compound, case, functional, remark, result
iPrOH adsorbed on bare β-Ga2O3(010), "non-dissociative adsorption, θ = 0.73 nm⁻²", HSE06-D3//r²SCAN+rVV10, "the surface is metastable, as it has a lower form", "adsorption energy, negative when adsorption is favourable -2.03 eV"
"SiF4 on an initially clean (111) surface of CoSi2, topmost layers Si-Co-Si", "non-dissociative adsorption, θ = 0.91 nm⁻²", rev-vdW-DF2, "not checked against measurements; at best metastable, as a reacted form is lower in r2SCAN+rVV10", "adsorption energy, negative when adsorption is favourable -0.20 eV"
CF2 on an initially clean (100) surface of Si0.5Ge0.5 with tilted (buckled) dimers in a p(2×2) arrangement, "non-dissociative adsorption, θ = 0.82 nm⁻²", rev-vdW-DF2//r²SCAN+rVV10, the same calculation in r2SCAN+rVV10 missed its lab check; one random arrangement of the alloy, "adsorption energy, negative when adsorption is favourable -1.92 eV"
"hexafluoroacetylacetone (enol) adsorbed on θ-TaN(0001), with a full layer of NH in the places of the next N", "non-dissociative adsorption, θ = 1.12 nm⁻²", rev-vdW-DF2, not checked against measurements; an idealized termination, "adsorption energy, negative when adsorption is favourable -0.71 eV"
"CH3 adsorbed on hydroxylated monoclinic HfO2(-111), with 2.3 terminal OH and 2.3 bridging OH per nm²", "coverage 0.76 per nm², intact", rev-vdW-DF2//r²SCAN+rVV10, not checked against measurements, "adsorption energy, negative when adsorption is favourable -0.46 eV"
TiCl4 on the bare (0001) facet of hexagonal La2O3, "non-dissociative adsorption, θ = 0.83 nm⁻²", r²SCAN+rVV10, not checked against measurements, "adsorption energy, negative when adsorption is favourable -2.82 eV"
SiI3OC(CH3)(CHC(CH3)(O)) adsorbed on Si-terminated IrSi(011) (axes b < a < c), -, rev-vdW-DF2, "this method missed its lab check; a lower, chelated state may have been missed", "surface binding energy of the adsorbate, E_b (negative if bound) -2.54 eV; E_f vs. CH4(g), H2O(g), SiH4(g), HI(g) and H2(g) 0.37 eV"
CH3CHCH2 on Si-terminated tetragonal MoSi2(112), -, r²SCAN+rVV10//rev-vdW-DF2, the same calculation in rev-vdW-DF2 missed its lab check, "surface binding energy of the adsorbate, E_b (negative if bound) -1.45 eV; formation energy relative to CH4(g) and H2(g) 1.72 eV"
SiFI3 adsorbed on the Si-terminated C54 TiSi2(111) surface, -, optB88-vdW//rev-vdW-DF2, the same calculation in rev-vdW-DF2 missed its lab check, "surface binding energy of the adsorbate, E_b (negative if bound) -0.75 eV; ΔE_f [HF(g)/SiH4(g)/HI(g)/H2(g) reference] -4.02 eV"
HF adsorbate on the (0001) surface of α-quartz SiO2 with a geminal silanol coverage of 9.7 per nm², "non-dissociative adsorption, θ = 0.70 nm⁻²", HSE06-D3//r²SCAN+rVV10, the same calculation in r2SCAN+rVV10 missed its lab check, "adsorption energy, negative when adsorption is favourable -0.55 eV"
oxygen atom adsorbed on the clean (100) facet of ZrN, surface concentration 0.73E14 cm-2, r²SCAN+rVV10, this method missed its lab check; the program warned about an electronic state; a bond of the surface opens, "adsorption energy, negative when adsorption is favourable -6.54 eV; adsorption energy per half O2 molecule consumed, free O2 as reference -3.70 eV"
MoO2Cl2 on O/Mo(110) at an O precoverage of 6.2 atoms/nm², 1.12 nm² surface supercell, optB88-vdW//rev-vdW-DF2, "the same calculation in rev-vdW-DF2 missed its lab check on clean surfaces; the layer rearranges into a higher form than its reference, and a lower one may exist; an adsorbed state may be short-lived; it may split as it lands", "surface binding energy of the adsorbate, E_b (negative if bound) -3.84 eV; shift in adsorption energy vs. the clean surface (positive if weaker) 1.11 eV"
"SiCl2 adsorption on OH- and H-covered Si(100)-2×1, one OH and one H per dimer, all OH on the same side of the row", "non-dissociative adsorption, θ = 0.85 nm⁻²", RPBE-D3//r²SCAN+rVV10, "not checked against measurements; at best metastable, as a reacted form is lower in r2SCAN+rVV10", "adsorption energy, negative when adsorption is favourable -0.92 eV"
"Ta(NtBu)(NEt2)3 adsorbed on fluorinated α-Al2O3(0001), with 15.3 bridging F per nm²", "non-dissociative adsorption, θ = 0.73 nm⁻²", HSE06-D3//r²SCAN+rVV10, not checked against measurements, "adsorption energy, negative when adsorption is favourable -1.07 eV"
"HfCp2Me2 adsorbed on TiN(111), with a full layer of NH in the places of the next N", "non-dissociative adsorption, θ = 1.08 nm⁻²", vdW-DF2, not checked against measurements; an idealized termination, "adsorption energy, negative when adsorption is favourable -0.68 eV"
SiF2 on Si-terminated tetragonal WSi2(112), -, rev-vdW-DF2, this method missed its lab check, "surface binding energy of the adsorbate, E_b (negative if bound) -1.85 eV; energy of formation from HF(g), SiH4(g) and H2(g) -2.95 eV"
"SiCl3F on Si-terminated RhSi(011) in the MnP structure, indexed with b < a < c", -, optB88-vdW//rev-vdW-DF2, the same calculation in rev-vdW-DF2 missed its lab check, "surface binding energy of the adsorbate, E_b (negative if bound) -0.54 eV; ΔE_f [HF(g)/SiH4(g)/HCl(g)/H2(g) reference] -4.30 eV"
CH3Cl adsorbed on Si-terminated ZrSi2(021) (axes c < a < b), -, optB88-vdW//rev-vdW-DF2, the same calculation in rev-vdW-DF2 missed its lab check, "surface binding energy of the adsorbate, E_b (negative if bound) -0.50 eV; energy of formation from CH4(g), HCl(g) and H2(g) 0.33 eV"
CH3OH adsorbed on Ir(111) precovered with 1.9 (EtCp) per nm², 1.61 nm² cell, rev-vdW-DF2, this method missed its lab check on clean surfaces, "surface binding energy of the adsorbate, E_b (negative if bound) -0.58 eV"
SiH4(ads) on clean Al(111), "non-dissociative adsorption, θ = 0.91 nm⁻²", RPA@PBEsol//r²SCAN+rVV10, not checked against measurements, "adsorption energy, negative when adsorption is favourable -0.11 eV"
clean p(2×2) Ge(100) with tilted (buckled) surface dimers and adsorbed H2, "non-dissociative adsorption, θ = 0.78 nm⁻²", RPBE-D3//r²SCAN+rVV10, the same calculation in r2SCAN+rVV10 missed its lab check, "adsorption energy, negative when adsorption is favourable -0.06 eV"
"HCl on amorphous Si2N2O with 1.7 NH2/nm², 3.4 OH/nm² and 3.4 NH/nm²", "non-dissociative adsorption, θ = 0.85 nm⁻²", HSE06-D3//r²SCAN+rVV10, "not checked against measurements; one small patch, and a learned potential made the glass; the surface is metastable, as it has a lower form; at best metastable, as a reacted form is lower in r2SCAN+rVV10", "adsorption energy, negative when adsorption is favourable -0.61 eV"
hydroxylated anatase TiO2(001) (4.7 terminal OH per nm²) with adsorbed HfF4, "non-dissociative adsorption, θ = 0.78 nm⁻²", RPBE-D3//r²SCAN+rVV10, not checked against measurements; the real surface's reconstruction is left out, "adsorption energy, negative when adsorption is favourable -0.75 eV"
"(2,4-dimethylpentadienyl)(ethylcyclopentadienyl)ruthenium adsorbed on amorphous Si3N4 with 4.3 NH2 and 4.3 NH per nm²", "non-dissociative adsorption, θ = 0.86 nm⁻²", ωB97M-V//r²SCAN+rVV10, "not checked against measurements; one small patch, and a learned potential made the glass; the surface is metastable, as it has a lower form", "adsorption energy, negative when adsorption is favourable -1.09 eV"
AlH3(N(CH3)3) adsorbed on Al-terminated Al3Ta(110) precovered with 3.6 N(CH3)2 per nm², 1.4 nm² surface supercell, r²SCAN+rVV10//rev-vdW-DF2, the same calculation in rev-vdW-DF2 missed its lab check on clean surfaces; an adsorbed state may be short-lived, "surface binding energy of the adsorbate, E_b (negative if bound) -0.56 eV"
N2H4 on the bare AlN(10-10) surface, "non-dissociative adsorption, θ = 1.08 nm⁻²", HSE06-D3//r²SCAN+rVV10, not checked against measurements, "adsorption energy, negative when adsorption is favourable -2.66 eV"
H2 on the bare MgO(100) surface, "non-dissociative adsorption, θ = 0.71 nm⁻²", RPBE-D3//r²SCAN+rVV10, -, "adsorption energy, negative when adsorption is favourable -0.11 eV"
acetylacetone (enol) adsorbed on bare monoclinic WO3(001), "non-dissociative adsorption, θ = 0.92 nm⁻²", rev-vdW-DF2//r²SCAN+rVV10, -, "adsorption energy, negative when adsorption is favourable -1.13 eV"
CO* on Al/Co-terminated CoAl(110), -, r²SCAN+rVV10//rev-vdW-DF2, the same calculation in rev-vdW-DF2 missed its lab check; the slab's lower magnetic state isn't used, "surface binding energy of the adsorbate, E_b (negative if bound) -2.53 eV; energy of formation from CH4(g), H2O(g) and H2(g) 0.54 eV"
AlH2F adsorbed on Al/Ir-terminated IrAl(110), -, optB88-vdW//rev-vdW-DF2, the same calculation in rev-vdW-DF2 missed its lab check; a bond is so stretched that an adsorbate may be little more than its pieces, "surface binding energy of the adsorbate, E_b (negative if bound) -3.31 eV; formation energy referenced to solid Al and gas-phase HF and H2 -3.98 eV"
"HfCp2Me2 adsorbed on W(110), with half a layer of O in threefold hollows (2×1)", "non-dissociative adsorption, θ = 0.88 nm⁻²", r²SCAN+rVV10, "not checked against measurements; at best metastable, as a reacted form is lower in r2SCAN+rVV10", "adsorption energy, negative when adsorption is favourable -1.35 eV"
N2O adsorbed at the bare (-111) face of monoclinic ZrO2, "non-dissociative adsorption, θ = 0.75 nm⁻²", r²SCAN+rVV10, -, "adsorption energy, negative when adsorption is favourable -0.54 eV"